{"compound": "LiLuC2O6", "space_group": "R-3, #148", "system": "+2.4% uniaxial strain parallel to [0001]", "method": "r²SCAN", "lowest optical phonon at the zone centre (negative if imaginary) [cm⁻¹]": 91.38, "mean electronic relative permittivity": 2.853, "long-wavelength refractive index (mean over directions)": 1.689, "birefringence (extraordinary less ordinary index)": -0.209}
{"compound": "D03 Fe3Ge", "method": "PBEsol", "lowest optical phonon at the zone centre (negative if imaginary) [cm⁻¹]": 218.9}